[r²SCAN] InGaZnO4 in the amorphous state, O atom (bonded to 2 In, 1 Ga and 1 Zn; 3.01 Å from the defect) at interstitial H (charge -1; as H on metal; nearest metals Zn at 1.6 Å, Ga at 1.7 Å, Zn at 3.0 Å, Zn at 3.2 Å and Ga at 3.3 Å) (remark: such values missed their lab check; a learned potential made the glass; usually not the lowest form at this charge): NQCC C_Q for ¹⁷O = -3.09 MHz, quadrupolar asymmetry = 0.38